- ordered Sc0.75Al0.25N in #166, V_Al⁰ defect, 32-atom cell: r2SCAN+D3(BJ)-ATM (remark: doubtful: the moment doesn't fit the electron count, so bands are partly filled on this k-mesh) net spin magnetic moment per cell 2.375 μ_B, maximum atom-resolved spin moment 0.306 μ_B
- Y3AlO6 in #146, Co_Al defect, 1 in 4: PBEsol (remark: doubtful) net spin magnetic moment per cell 4 μ_B, maximum atom-resolved spin moment 2.916 μ_B
- ilmenite-type MgMnO3, Zn_Mg defect, 1 in 8: r2SCAN net spin magnetic moment per cell 0.000 μ_B, maximum atom-resolved spin moment 2.806 μ_B
- KYS2 in #166, As_S defect, 12.5% As: PBE net spin magnetic moment per cell 0.940 μ_B, maximum atom-resolved spin moment 0.278 μ_B
- cubic GaN, O_N defect, 1 in 16: r2SCAN (remark: doubtful) net spin magnetic moment per cell 0.375 μ_B, maximum atom-resolved spin moment 0.012 μ_B
- ordered HfS1.5Se0.5 in #156, Cl_S defect (site 3 of 3), 1 in 12: rev-vdW-DF2 (remark: doubtful) net spin magnetic moment per cell 0.322 μ_B, maximum atom-resolved spin moment 0.052 μ_B
- In2AlN3 in P3m1, Hg substituting for Al, 1 in 4: PBE net spin magnetic moment per cell 0.982 μ_B, maximum atom-resolved spin moment 0.139 μ_B
- β-Si3N4, V_N⁰ defect (site 2 of 2), 28-atom cell: LDA (remark: doubtful) net spin magnetic moment per cell 0.259 μ_B, maximum atom-resolved spin moment 0.088 μ_B
- Hf2Zr3S10, As substituting for S (site 1 of 5) in a sheet, 5% As: r2SCAN (remark: doubtful) net spin magnetic moment per cell 0.333 μ_B, maximum atom-resolved spin moment 0.090 μ_B
- ordered Ga0.5Al0.5P in #115, V_Ga⁰ defect, 32-atom cell: PBEsol (remark: doubtful: the moment doesn't fit the electron count, so bands are partly filled on this k-mesh) net spin magnetic moment per cell 1.889 μ_B, maximum atom-resolved spin moment 0.161 μ_B
- HfTi3O8 in P-4m2, neutral Hf vacancy, 48-atom cell: r2SCAN net spin magnetic moment per cell 4 μ_B, maximum atom-resolved spin moment 0.711 μ_B
- ordered MoSe0.5Te1.5 in #156, Bi_Te defect (site 2 of 3), 16.7% Bi: PBE0 (remark: doubtful) net spin magnetic moment per cell 0.500 μ_B, maximum atom-resolved spin moment 0.387 μ_B